Computed values

r²SCAN run on B-Ta2O5, Ga_{Ta}, 8.33% Ga finished: computed HOMO-LUMO gap = 0.661 eV
r²SCAN run on InGa3AsSb3 [Pm], Ge_{Sb} (site 2 of 3), 1 in 12 finished: computed HOMO-LUMO gap = 0.000 eV
PBEsol run on ordered InAs0.75Sb0.25 [Pmm2], Li_{i}⁰, 32-atom cell finished: computed HOMO-LUMO gap = 0.000 eV
SCAN run on PdSe2 [Pa-3], Ta substituting for Pd, 1 in 8 finished: computed HOMO-LUMO gap = 0.000 eV
HSE06 run on CaAs2 [P21/m], S_{As} (site 2 of 2), 1 in 16 finished: computed HOMO-LUMO gap = 0.000 eV
MS-B86bl run on In5AlPSb5 [P1], neutral In vacancy (site 5 of 5), 36-atom cell finished: computed HOMO-LUMO gap = 0.000 eV
LDA run on stannite Cu2ZnGeSe4 [I-42m], Ga_{Cu}, 1 in 8 finished: computed HOMO-LUMO gap = 0.000 eV
HISS run on NaBiHf2O6 [C2/m], Nb substituting for Hf, 1 in 6 finished: computed HOMO-LUMO gap = 2.761 eV, net spin magnetization integrated over the cell = 1 Bohr magnetons
PBEsol run on BaLaMnNbO6 [P1] (remark: not the ground state) finished: computed HOMO-LUMO gap = 0.495 eV
mBEEF run on skutterudite RhAs3 finished: computed HOMO-LUMO gap = 0.000 eV
r2SCAN+D3(BJ)-ATM run on TaNb7As3P5 [C2] finished: computed HOMO-LUMO gap = 0.000 eV
r2SCAN+D3(BJ) run on HfZrSSe3 [P2/m], V_{Se}⁰ (site 3 of 3), 24-atom cell (remark: doubtful: the moment doesn't fit the electron count, so bands are partly filled on this k-mesh) finished: computed HOMO-LUMO gap = 0.000 eV